silicon, Au–Mn complex (Au_Si–Mn_i), charge +1, spin 3/2, about C3v symmetry, nucleus: Au with 4 Si at 2.34 to 2.50 Å and 1 Mn at 2.57 Å, part of the defect, 2.57 Å from the atom with the most spin | DD-PBE0 on HSE06 geometries (remark: transition-metal guests' couplings missed their lab check; may be spin-contaminated; sensitive to the k-mesh; the orbital term is left out, and may be large) | isotropic part of the ¹⁹⁷Au hyperfine tensor 21.0 MHz | ¹⁹⁷Au anisotropic hyperfine coupling b (A_∥ = a + 2b) 2.69 MHz